First-principles data

When LuNbSe<sub>4</sub> (space group C2/c) is calculated with r2SCAN+SOC, the D(E) averaged from about 0.4 eV below to about 0.4 eV above E<sub>F</sub> is 0.085 states/eV per atom. When Ag<sub>2</sub>CuAuGa<sub>8</sub> (space group I4/mmm) is calculated with hybrid DFT (HSE06), the D(E) averaged from about 0.4 eV below to about 0.4 eV above E<sub>F</sub> is 0.267 states/eV per atom and the E<sub>mix</sub> (ref. AgCuGa<sub>4</sub> and AgAuGa<sub>4</sub>, both P4/mmm) is 1.127 meV atom⁻¹. When Sr4NiPtCu2P4 (space group Imm2) is calculated with GAM (remark: doubtful), the D(E) averaged from about 0.4 eV below to about 0.4 eV above E<sub>F</sub> is 0.335 states/eV per atom. When Pd<sub>5</sub>Sn<sub>7</sub> (space group I4mm) is calculated with HSE03, the D(E) averaged from about 0.4 eV below to about 0.4 eV above E<sub>F</sub> is 0.320 states/eV per atom. When Ir<sub>2</sub>ZnZr (space group I4/mmm) is calculated with DFT (r2SCAN), the D(E) averaged from about 0.4 eV below to about 0.4 eV above E<sub>F</sub> is 0.204 states/eV per atom and the highest Γ-point phonon frequency of the simulation cell is 242.6 1/cm. We ran HISS on PtPd2Al (space group Fmmm) and found that its D(E) averaged from about 0.4 eV below to about 0.4 eV above E<sub>F</sub> is 0.329 states/eV per atom. We ran DFT (PBEsol) on Pd2Si (space group I4/mmm) and found that its D(E) averaged from about 0.4 eV below to about 0.4 eV above E<sub>F</sub> is 0.452 states/eV per atom and its highest Γ-point phonon frequency of the simulation cell is 360.0 1/cm. We ran HSEsol on BaAgO<sub>2</sub> (space group P4/mmm) and found that its D(E) averaged from about 0.4 eV below to about 0.4 eV above E<sub>F</sub> is 0.129 states/eV per atom. When AlIn<sub>3</sub>Te<sub>8</sub> (space group C2/m) (keeping the AlIn<sub>3</sub>Se<sub>8</sub> lattice) is calculated with rVV10, the D(E) averaged from about 0.4 eV below to about 0.4 eV above E<sub>F</sub> is 0.527 states/eV per atom. We ran DFT (r2SCAN) on CuAu<sub>3</sub>Ag<sub>8</sub> (space group C2/m) and found that its D(E) averaged from about 0.4 eV below to about 0.4 eV above E<sub>F</sub> is 0.246 states/eV per atom and its highest Γ-point phonon frequency of the simulation cell is 171.1 1/cm. We ran r2SCAN+rVV10 on cubic BaNbO<sub>3</sub> and found that its D(E) averaged from about 0.4 eV below to about 0.4 eV above E<sub>F</sub> is 0.253 states/eV per atom. When La2PBr2 (space group C2/m) is calculated with BEEF-vdW, the D(E) averaged from about 0.4 eV below to about 0.4 eV above E<sub>F</sub> is 0.396 states/eV per atom.